{"formula": "monoclinic TlAlF4", "sg": "C2/c", "case": "electrons in the conduction band", "xc": "HSE06 with spin–orbit coupling", "maximum power factor divided by relaxation time at 300 K [×10¹⁰ W/(m K² s)]": 15, "maximum power factor divided by relaxation time at 600 K [×10¹⁰ W/(m K² s)]": 35, "maximum power factor divided by relaxation time at 900 K [×10¹⁰ W/(m K² s)]": 59}
{"formula": "Zn2HfO4", "sg": "C2/m", "case": "electrons", "xc": "HSE06 with spin–orbit coupling", "maximum power factor divided by relaxation time at 300 K [×10¹⁰ W/(m K² s)]": 2.5, "maximum power factor divided by relaxation time at 600 K [×10¹⁰ W/(m K² s)]": 7.0, "maximum power factor divided by relaxation time at 900 K [×10¹⁰ W/(m K² s)]": 13}
{"formula": "triclinic MgAl2Si6O16", "sg": "P1", "case": "electrons in the conduction band", "xc": "r²SCAN with spin–orbit coupling", "maximum power factor divided by relaxation time at 300 K [×10¹⁰ W/(m K² s)]": 3.0, "maximum power factor divided by relaxation time at 600 K [×10¹⁰ W/(m K² s)]": 8.4, "maximum power factor divided by relaxation time at 900 K [×10¹⁰ W/(m K² s)]": 15}
{"formula": "monoclinic BiTeSe", "sg": "C2/m", "case": "electrons in the conduction band", "xc": "r²SCAN with spin–orbit coupling", "remark": "The undoped crystal's own electrons and holes change the coefficient by 10 μV/K or more up to 10¹⁹ per cm³ at 300 K, up to 10²⁰ at 600 K and up to 10²⁰ at 900 K, and the second set's often at heavier doping and lower temperature too. Those values, of which some even have their sign reversed, hang on the gap, and on giving electrons and holes the same relaxation time. r2SCAN usually makes a gap too narrow. HSE06 gives these bands a gap of 0.04 eV", "maximum S²σ/τ at 300 K for abs(S) ≥ 100 μV/K [×10¹⁰ W/(m K² s)]": 16}
{"formula": "chalcopyrite BeSnAs2", "sg": "I-42d", "case": "valence-band holes", "xc": "r²SCAN with spin–orbit coupling", "remark": "The undoped crystal's own electrons and holes change the coefficient by 10 μV/K or more up to 10¹⁸ per cm³ at 900 K, and the second set's often at heavier doping and lower temperature too. Those values hang on the gap, and on giving electrons and holes the same relaxation time. r2SCAN usually makes a gap too narrow. HSE06 gives these bands a gap of 1.22 eV", "maximum S²σ/τ at 300 K for abs(S) ≥ 100 μV/K [×10¹⁰ W/(m K² s)]": 6.3, "maximum S²σ/τ at 600 K for abs(S) ≥ 100 μV/K [×10¹⁰ W/(m K² s)]": 24, "maximum S²σ/τ at 900 K for abs(S) ≥ 100 μV/K [×10¹⁰ W/(m K² s)]": 56}
{"formula": "hexagonal YHSe", "sg": "P-6m2", "case": "valence-band holes", "xc": "r²SCAN with spin–orbit coupling", "maximum S²σ/τ at 900 K for abs(S) ≥ 100 μV/K [×10¹⁰ W/(m K² s)]": 14}
{"formula": "rhombohedral Y3Mg2Sb3O14", "sg": "R-3m", "case": "electrons in the conduction band", "xc": "HSE06 with spin–orbit coupling", "maximum power factor divided by relaxation time at 300 K [×10¹⁰ W/(m K² s)]": 2.6, "maximum power factor divided by relaxation time at 600 K [×10¹⁰ W/(m K² s)]": 7.1, "maximum power factor divided by relaxation time at 900 K [×10¹⁰ W/(m K² s)]": 13}
{"formula": "orthorhombic BaCuScTeSe2", "sg": "Cmcm", "case": "electrons in the conduction band", "xc": "r²SCAN with spin–orbit coupling", "remark": "The undoped crystal's own electrons and holes change the coefficient by 10 μV/K or more up to 10¹⁸ per cm³ at 600 K and up to 10¹⁹ at 900 K, and the second set's often at heavier doping and lower temperature too. Those values, of which some even have their sign reversed, hang on the gap, and on giving electrons and holes the same relaxation time. r2SCAN usually makes a gap too narrow. HSE06 gives these bands a gap of 0.93 eV", "maximum power factor divided by relaxation time at 300 K [×10¹⁰ W/(m K² s)]": 4.9, "maximum power factor divided by relaxation time at 600 K [×10¹⁰ W/(m K² s)]": 13, "maximum power factor divided by relaxation time at 900 K [×10¹⁰ W/(m K² s)]": 24}
{"formula": "monoclinic Bi2(SeO3)3", "sg": "P21/c", "case": "electrons in the conduction band", "xc": "r²SCAN with spin–orbit coupling", "maximum power factor divided by relaxation time at 300 K [×10¹⁰ W/(m K² s)]": 6.3, "maximum power factor divided by relaxation time at 600 K [×10¹⁰ W/(m K² s)]": 7.3, "maximum power factor divided by relaxation time at 900 K [×10¹⁰ W/(m K² s)]": 7.3}
{"formula": "orthorhombic WO(P2O7)", "sg": "Pnma", "case": "valence-band holes", "xc": "r²SCAN with spin–orbit coupling", "remark": "The holes are so heavy that they may hop rather than move in bands, which the calculation assumes", "maximum power factor divided by relaxation time at 300 K [×10¹⁰ W/(m K² s)]": 4.3, "maximum power factor divided by relaxation time at 600 K [×10¹⁰ W/(m K² s)]": 5.3, "maximum power factor divided by relaxation time at 900 K [×10¹⁰ W/(m K² s)]": 5.4}
{"formula": "Ba3WO6", "sg": "R-3", "case": "electrons", "xc": "r²SCAN with spin–orbit coupling", "maximum power factor divided by relaxation time at 300 K [×10¹⁰ W/(m K² s)]": 11, "maximum power factor divided by relaxation time at 600 K [×10¹⁰ W/(m K² s)]": 17, "maximum power factor divided by relaxation time at 900 K [×10¹⁰ W/(m K² s)]": 19}
{"formula": "trigonal Hf2SeS3", "sg": "P-3m1", "case": "electrons in the conduction band", "xc": "r²SCAN with spin–orbit coupling", "remark": "The undoped crystal's own electrons and holes change the coefficient by 10 μV/K or more up to 10¹⁸ per cm³ at 900 K, and the second set's often at heavier doping and lower temperature too. Those values hang on the gap, and on giving electrons and holes the same relaxation time. r2SCAN usually makes a gap too narrow. HSE06 gives these bands a gap of 1.44 eV", "maximum S²σ/τ at 300 K for abs(S) ≥ 100 μV/K [×10¹⁰ W/(m K² s)]": 3.7}
{"formula": "tetragonal Ca4Se3S", "sg": "P4/mmm", "case": "valence-band holes", "xc": "HSE06 with spin–orbit coupling", "maximum power factor divided by relaxation time at 300 K [×10¹⁰ W/(m K² s)]": 5.5, "maximum power factor divided by relaxation time at 600 K [×10¹⁰ W/(m K² s)]": 13, "maximum power factor divided by relaxation time at 900 K [×10¹⁰ W/(m K² s)]": 22}
{"formula": "21R-SiC", "sg": "R3m", "case": "electrons", "xc": "r²SCAN with spin–orbit coupling", "maximum power factor divided by relaxation time at 300 K [×10¹⁰ W/(m K² s)]": 11, "maximum power factor divided by relaxation time at 600 K [×10¹⁰ W/(m K² s)]": 23, "maximum power factor divided by relaxation time at 900 K [×10¹⁰ W/(m K² s)]": 40}
{"formula": "AgMg2InSe4", "sg": "I-42m", "case": "electrons", "xc": "r²SCAN with spin–orbit coupling", "maximum power factor divided by relaxation time at 300 K [×10¹⁰ W/(m K² s)]": 1.7, "maximum power factor divided by relaxation time at 600 K [×10¹⁰ W/(m K² s)]": 4.5, "maximum power factor divided by relaxation time at 900 K [×10¹⁰ W/(m K² s)]": 8.0}
{"formula": "Sr2OTe", "sg": "P4/nmm", "case": "holes", "xc": "HSE06 with spin–orbit coupling", "maximum power factor divided by relaxation time at 300 K [×10¹⁰ W/(m K² s)]": 9.1, "maximum power factor divided by relaxation time at 600 K [×10¹⁰ W/(m K² s)]": 19, "maximum power factor divided by relaxation time at 900 K [×10¹⁰ W/(m K² s)]": 32}